Computed values

DFT (r2SCAN) run on MgCdO2 (Pmmn), (100) surface, 9.4 Å film finished: IP = 4.74 eV
rMGGAC run on AsP (#10), atomically thin sheet, 1 layer finished: IP = 6.14 eV
HISS run on NiF3 (#148), (11-20) slab, 7.2 Å film finished: IP = 11.29 eV
DFT-LDA run on ordered GaTe0.5S0.5, atomically thin sheet finished: IP = 5.72 eV
HSE03+SOC run on CsLiPbSe2 (#12), (001) slab, 9.8 Å film finished: IP = 4.00 eV
DFT-LDA run on Y2ScN3 (P-3m1), (11-20) surface, 6.7 Å film finished: IP = 3.40 eV
hybrid DFT (HSE06) run on Mg2BiN (#166), (11-20) slab, 6.6 Å film finished: IP = 3.88 eV
optPBE-vdW run on Rb2PdH2 (I4/mmm), (110) surface, 9.0 Å film finished: IP = 3.40 eV
HISS run on Ca2AlNbO6 (P21/c), (010) surface, 5.4 Å film finished: IP = 6.63 eV
DFT-LDA run on ordered Hg0.5Zn0.5S0.75Te0.25 (#156), (11-20) slab, 8.1 Å film finished: IP = 5.49 eV
hybrid DFT (HSE06) run on ordered Ga0.5Al0.5P0.25Sb0.75 (#8), (010) slab, 10.5 Å film finished: IP = 5.21 eV
r²SCAN+D3(BJ) run on HgHI (#1), atomically thin sheet, 2 layers finished: IP = 6.40 eV